DFT results

rev-vdW-DF2//r2SCAN+rVV10 run on initially bare Al(111), after adsorbing 4.8 N per nm², reaction NH3(g) → N(surface) + 3/2 H2(g), 0.83 nm² cell (remark: r2SCAN+rVV10 missed its lab check; a rebuilt layer, which a real surface needn't reach) finished: mean differential reaction energy over the range from zero to this coverage = -0.75 eV
RPBE//r2SCAN+rVV10 run on initially clean rutile TiO2(110) with 7.8 adsorbed HCl molecules per nm², reaction HCl(g) → HCl(surface, split or whole), 1.15 nm² cell (remark: not checked against measurements; a rebuilt layer, which a real surface needn't reach; sensitive to the slab's thickness) finished: mean differential reaction energy over the range from zero to this coverage = -0.16 eV, mean energy of reaction for raising the coverage from 5.2 per nm² to this value = 0.11 eV
HSE06//r2SCAN+rVV10 run on initially bare Si(100), with buckled dimers (p(2×2)), after adsorbing 16.9 F per nm², reaction F(g) → F(surface), 1.18 nm² cell (remark: r2SCAN+rVV10 missed its lab check on metals; a rebuilt layer, which a real surface needn't reach) finished: mean differential reaction energy over the range from zero to this coverage = -5.12 eV
r2SCAN+rVV10 run on clean (100) surface of cubic TaN after uptake of 7.8 Cl atoms/nm², reaction HCl(g) → Cl(surface) + 1/2 H2(g), 0.77 nm² cell (remark: not checked against measurements; r2SCAN+rVV10's magnetism here may be an artefact; the starting surface has a lower form) finished: mean differential reaction energy over the range from zero to this coverage = -1.85 eV
RPBE//r2SCAN+rVV10 run on NiSi(010) (Pnma, b < a and b < c) with 0.9 I atoms per nm² adsorbed on the clean surface, reaction I(g) → I(surface), 1.13 nm² cell (remark: not checked against measurements; the starting surface has a lower form) finished: mean differential reaction energy over the range from zero to this coverage = -2.26 eV
r2SCAN+rVV10 run on initially unpassivated RuAl(110) with nitrogen adsorbed to an areal density of 12.0 atoms/nm², reaction N(g) → N(surface), 1.00 nm² cell (remark: this method missed its lab check; a rebuilt layer, which a real surface needn't reach; r2SCAN+rVV10's magnetism here may be an artefact) finished: mean differential reaction energy over the range from zero to this coverage = -5.37 eV
HSE06//r2SCAN+rVV10 run on InP(110) slab with 4.1 HCl per nm² adsorbed on its originally bare surface, reaction HCl(g) → HCl(surface, split or whole), 1.47 nm² cell (remark: r2SCAN+rVV10 missed its lab check on metals) finished: mean differential reaction energy over the range from zero to this coverage = -1.47 eV, mean energy of reaction for raising the coverage from 2.0 per nm² to this value = -1.52 eV
HSE06//r2SCAN+rVV10 run on HF/β-Si3N4(10-10) (0.8 molecules nm⁻² adsorbed on the clean surface), reaction HF(g) → HF(surface, split or whole), 1.32 nm² cell (remark: not checked against measurements; a rebuilt layer, which a real surface needn't reach) finished: mean differential reaction energy over the range from zero to this coverage = -4.63 eV
HSE06//r2SCAN+rVV10 run on initially unpassivated AlN(10-10) with chlorine adsorbed to an areal density of 4.3 atoms/nm², reaction HCl(g) → Cl(surface) + 1/2 H2(g), 0.93 nm² cell (remark: not checked against measurements; a rebuilt layer, which a real surface needn't reach) finished: mean differential reaction energy over the range from zero to this coverage = -0.88 eV
rev-vdW-DF2//r2SCAN+rVV10 run on TiN(111), with a full layer of O in the places of the next N, after adsorbing 19.4 F per nm², reaction F(g) → F(surface), 0.93 nm² cell (remark: not checked against measurements; a rebuilt layer, which a real surface needn't reach) finished: mean differential reaction energy over the range from zero to this coverage = -4.48 eV
RPBE//r2SCAN+rVV10 run on F-covered Cu(111) at a coverage of 13.7 F atoms/nm², starting from the clean surface, reaction HF(g) → F(surface) + 1/2 H2(g), 0.66 nm² cell (remark: r2SCAN+rVV10 missed its lab check; a rebuilt layer, which a real surface needn't reach) finished: mean differential reaction energy over the range from zero to this coverage = 0.42 eV
RPBE//r2SCAN+rVV10 run on rearranged fluorinated m-HfO2(-111) with surface F, after 2.3 O/nm² are each replaced by 2 F, reaction O(surface) + F2(g) → 2 F(surface) + 1/2 O2(g), 1.31 nm² cell (remark: not checked against measurements; a rebuilt layer, which a real surface needn't reach) finished: mean differential reaction energy over the range from zero to this coverage = -4.16 eV
rev-vdW-DF2//r2SCAN+rVV10 run on initially bare α-Al2O3(0001), after replacing 2.9 O per nm² by 2 Br each, reaction O(surface) + Br2(g) → 2 Br(surface) + 1/2 O2(g), 1.37 nm² cell (remark: not checked against measurements; a rebuilt layer, which a real surface needn't reach) finished: mean differential reaction energy over the range from zero to this coverage = 0.00 eV
r2SCAN+rVV10 run on F-covered Mo(110) at a coverage of 7.2 F atoms/nm², starting from the clean surface, reaction F(g) → F(surface), 0.84 nm² cell (remark: this method missed its lab check) finished: mean differential reaction energy over the range from zero to this coverage = -5.24 eV
r2SCAN+rVV10 run on initially bare Pt(111), after adsorbing 5.0 O per nm², reaction O(g) → O(surface), 0.80 nm² cell (remark: this method missed its lab check; r2SCAN+rVV10's magnetism here may be an artefact) finished: mean differential reaction energy over the range from zero to this coverage = -4.05 eV
rev-vdW-DF2//r2SCAN+rVV10 run on F-covered Ir(111) at a coverage of 11.8 F atoms/nm², starting from the clean surface, reaction 1/2 F2(g) → F(surface), 0.76 nm² cell (remark: r2SCAN+rVV10 missed its lab check) finished: mean differential reaction energy over the range from zero to this coverage = -2.40 eV, mean energy of reaction for raising the coverage from 7.9 per nm² to this value = -2.38 eV
HSE06//r2SCAN+rVV10 run on α-cristobalite SiO2(101) with 4.9 single silanols per nm², after adsorbing 3.7 HF per nm², reaction HF(g) → HF(surface, split or whole), 1.63 nm² cell (remark: not checked against measurements) finished: mean differential reaction energy over the range from zero to this coverage = -0.81 eV, mean energy of reaction for raising the coverage from 2.5 per nm² to this value = -0.50 eV
rev-vdW-DF2//r2SCAN+rVV10 run on reconstruction of the clean β-phase Ga2O3 (010) face, after HCl adsorption (5.1 molecules nm⁻²), reaction HCl(g) → HCl(surface, split or whole), 1.37 nm² cell (remark: not checked against measurements; a rebuilt layer, which a real surface needn't reach) finished: mean differential reaction energy over the range from zero to this coverage = -1.93 eV, mean energy of reaction for raising the coverage from 2.9 per nm² to this value = -1.65 eV
rev-vdW-DF2//r2SCAN+rVV10 run on monolayer MoS2 with 8.6 S per nm² replaced by F, reaction S(surface) + 1/2 F2(g) → F(surface) + 1/2 S2(g), 1.40 nm² cell (remark: not checked against measurements; a rebuilt layer, which a real surface needn't reach) finished: mean differential reaction energy over the range from zero to this coverage = -0.34 eV
RPBE//r2SCAN+rVV10 run on initially bare Ru(0001), after adsorbing 7.9 Br per nm², reaction HBr(g) → Br(surface) + 1/2 H2(g), 0.76 nm² cell (remark: r2SCAN+rVV10 missed its lab check) finished: mean differential reaction energy over the range from zero to this coverage = -0.91 eV
r2SCAN+rVV10 run on hydroxylated rutile SnO2(110), with 4.7 terminal OH and 4.7 bridging OH per nm², after replacing 2.3 OH per nm² by F, reaction OH(surface) + HF(g) → F(surface) + H2O(g), 1.29 nm² cell (remark: not checked against measurements; sensitive to the slab's thickness) finished: mean differential reaction energy over the range from zero to this coverage = -0.23 eV, mean energy of reaction for raising the coverage from 0.8 per nm² to this value = -0.23 eV
rev-vdW-DF2//r2SCAN+rVV10 run on Si0.5Ge0.5(100), with OH on each dimer's Si and H on its Ge, on alternate sides of the row, after replacing 2.4 OH per nm² by Cl, reaction OH(surface) + HCl(g) → Cl(surface) + H2O(g), 1.23 nm² cell (remark: r2SCAN+rVV10 missed its lab check on metals; one random arrangement of the alloy) finished: mean differential reaction energy over the range from zero to this coverage = -0.25 eV, mean energy of reaction for raising the coverage from 1.6 per nm² to this value = -0.25 eV
r2SCAN+rVV10 run on initially bare bixbyite In2O3(111), after replacing 0.6 O per nm² by S, reaction O(surface) + 1/2 S2(g) → S(surface) + 1/2 O2(g), 1.78 nm² cell (remark: not checked against measurements) finished: mean differential reaction energy over the range from zero to this coverage = 0.31 eV
HSE06//r2SCAN+rVV10 run on initially clean m-ZrO2(-111) after O → 2 Br exchange at 0.8 O sites per nm², reaction O(surface) + 2 HBr(g) → 2 Br(surface) + H2O(g), 1.33 nm² cell (remark: not checked against measurements) finished: mean differential reaction energy over the range from zero to this coverage = -2.12 eV
RPBE//r2SCAN+rVV10 run on initially bare wurtzite ZnO(10-10) after substituting 2 Br for each of 4.5 O per nm², reaction O(surface) + 2 HBr(g) → 2 Br(surface) + H2O(g), 1.34 nm² cell (remark: not checked against measurements; a rebuilt layer, which a real surface needn't reach) finished: mean differential reaction energy over the range from zero to this coverage = -1.79 eV, mean energy of reaction for raising the coverage from 3.0 per nm² to this value = -1.37 eV
HSE06//r2SCAN+rVV10 run on otherwise bare amorphous InGaZnO4 slab carrying 6.0 adsorbed HBr per nm², reaction HBr(g) → HBr(surface, split or whole), 1.16 nm² cell (remark: not checked against measurements; a rebuilt layer, which a real surface needn't reach; one patch of a glass that a learned potential made) finished: mean differential reaction energy over the range from zero to this coverage = -1.79 eV, mean energy of reaction for raising the coverage from 3.4 per nm² to this value = -1.19 eV